Calculated properties

dielectric-dependent range-separated hybrid r2SCAN run on Mo_Hf in free-standing monolayer 1T-HfSe2 (remark: depends on the cell's size; such values missed their lab check) finished: (2+/0) transition level above the valence band = -0.01 eV, (2+/0) transition level below the conduction band = 2.07 eV, ε(+2/0) vs. vacuum = -6.50 eV